Computed values

InGaTe (space group P3m1) / HSE06 / density of states within about 0.2 eV of the Fermi level 0.221 states/eV per atom / mean Fermi velocity 7.116 10⁵ m/s / shear modulus (Hill average) 17.16 GPa / Young's modulus (Hill average) 42.26 GPa / elastic constant C11 50.67 GPa / elastic constant C12 1.17 GPa
AuCd5 (space group P-62m), in the unit cell of AuAg5 / r2SCAN / density of states within about 0.2 eV of the Fermi level 0.234 states/eV per atom / Drude plasma energy (mean over directions) 7.564 eV / Drude plasma energy (in the basal plane) 6.907 eV / Drude plasma energy (along c) 8.730 eV / resistivity times mean free path, ρλ (mean over directions) 11.91 10⁻¹⁶ Ω m² / resistivity times mean free path, ρλ (in the basal plane) 14.11 10⁻¹⁶ Ω m²
Ca3RhC4 (space group C2/m) / optB88-vdW / density of states within about 0.2 eV of the Fermi level 0.217 states/eV per atom
ZrAlSe (space group P4/nmm), in the unit cell of ZrGaSe / r2SCAN+rVV10 / density of states within about 0.2 eV of the Fermi level 0.449 states/eV per atom